DFT results

Task: estimate the r2SCAN result for MgHfPdAu (F4̄3m, #216).
Answer: mean Bader basin volume V_Bader of Mg 5.6 Å³, mean Bader basin volume V_Bader of Hf 13.8 Å³, mean Bader basin volume V_Bader of Pd 23.9 Å³ and mean Bader basin volume V_Bader of Au 27.3 Å³